Simulation summary

[r2SCAN+U] Ca2CrHfO6(10-1) surface in P21/c, O termination above O and O: energy of filled surface states above the top of the valence band = 0.20 eV, isotropic part of the surface stress tensor (positive for tension) = 2.1 N/m
[r2SCAN meta-GGA] NbFeSb half-Heusler(110) surface, NbFeSb termination above NbFeSb: isotropic part of the surface stress tensor (positive for tension) = 1.9 N/m
[PBE0] c-In2O3, vacant In site (remark: the host may rearrange around v_In(+1)): charge-state transition level (+1/0) referenced to the VBM = 1.21 eV
[r2SCAN with HSE06 band edges] Hf2ON2 in P1, C at the O position, position 1a, x/a = 0.22, y/b = 0.74, z/c = 0.21 (remark: further charges may be stable): E_ZPL (electron capture, initial charge -1) = 1.68 eV, reorganization energy for electron capture by the q = -1 defect = 0.61 eV, ⟨ħω⟩ (e⁻ capture, initial q = -1) = 57 meV, lower limit on the Huang–Rhys factor for electron capture by a center of charge -1 = 10.7, classical energy barrier to non-radiative electron capture by the defect in charge state -1 = 0.47 eV, PL band maximum ħω_max for radiative capture of a CBM electron in charge state -1 = 1.07 eV
[r2SCAN meta-GGA] Ho2CF2 in P-3m1, (0001) surface, ending in F over Ho, from the bulk band edges (remark: 4f levels left out): E_vac − E_CBM = 2.63 eV
[r2SCAN on a learned potential's paths] zinc-blende AlP in F-43m, P migration by the vacancy mechanism, charge: -3, path: the easiest: activation energy for migration = 2.46 eV
[r2SCAN meta-GGA] Y5PdAl4 in P4/mmm, neutral Y vacancy, site 1a at 0 0 0, Y-rich: E_form = 1.46 eV
[r2SCAN meta-GGA] corundum-type Ga2O3(01-12) surface, O termination above Ga, from the bulk band edges: E_vac − E_CBM = 3.70 eV [expt.: Ga2O3 (C2/m): electron affinity = 4 eV (approximate)]